Simulation summary

PET-OMAD-S (machine-learned potential) predicts that a neutral magnesium monovacancy in MgZrCu$_{4}$ in F-43m, cubic (24-atom cell, μ$_{i}$ = μ$_{i}$(pure element)) has a formation energy E$_{f}$ of 1.8 eV.
GGA-PBEsol gives a slab cut parallel to the (110) plane of Ti$_{3}$WIr$_{2}$ (t$_{film}$ ≈ 9 Å, surface ∥ parent {110}_cubic, outermost Ir → Rh) a density of electronic states g(E) within roughly 0.2 eV on either side of the Fermi level of 0.979 states/eV per atom.
DD-RSH-CAM predicts that a neutral antimony monovacancy in CsLi$_{2}$Sb in Pmmn, orthorhombic (32-atom simulation cell) has a calculated max. energy gap near E$_{F}$ of 0.615 eV, a net magnetic moment of the simulation cell (spin only) of 1 μB and a maximum site-projected spin moment of 0.012 μB.
N12-SX gives ordered In$_{0.25}$Ga$_{0.75}$P$_{0.5}$Sb$_{0.5}$ in P-4m2, tetragonal a calculated max. energy gap near E$_{F}$ of 0.881 eV and a calculated HOMO-LUMO gap of 0.881 eV.